First-principles data

According to r²SCAN, Li$_{12}$Al$_{13}$O$_{26}$ (1 1 0) (space group P1) (remark: may be polar) has a surface energy γ of 1.26 J/m^2.
At the HSE06 level, Ag3VO4 (space group C2/c) shows a calculated minimum direct energy gap of 2.63 eV, a density ρ of 5.91 g/cm3 and an energy above the lowest-energy combination of other phases of -37 meV atom⁻¹.
According to r²SCAN, ZnH(OH) (space group P213) has a bulk modulus B$_0$ of 47 GPa.
At the PBEsol level, Al3GeP2 (space group I-4m2) shows a volume per atom of 21.4 Å^3/atom.